DFT results

Task: estimate the r2SCAN+rVV10 result for triclinic ordered Cs₀.₅Na₀.₅BeCl₃ [P1].
Answer: magnetic moment 0.00 μ_B/atom

Task: estimate the DFT (r2SCAN) result for trigonal Hf₂PS₂ [P3̄m1].
Answer: magnetic moment 0.00 μ_B/atom

Task: estimate the DFT (r2SCAN) result for rhombohedral CaTi₄N₅ [R3̄m].
Answer: magnetic moment 0.00 μ_B/atom

Task: estimate the DFT (r2SCAN) result for orthorhombic K₂Ni₃S₄ [Fddd].
Answer: magnetic moment 0.00 μ_B/atom

Q: What does DFT (r2SCAN) give for tetragonal Lu₅Y₂Pd₄Ag₂ [I4/mmm] (remark: the magnetic order is undecided)?
A: The magnetic moment is 0.07 μ_B/atom.

Q: What does DFT (r2SCAN) give for orthorhombic Nb₂CN [Pmmn]?
A: The magnetic moment is 0.00 μ_B/atom.

Q: What does DFT (r2SCAN) give for Sc₂SnC MAX phase?
A: The magnetic moment is 0.00 μ_B/atom.

Task: estimate the hybrid DFT (HSE06) result for ZnSnTeO6 [P312].
Answer: magnetic moment 0.00 μ_B/atom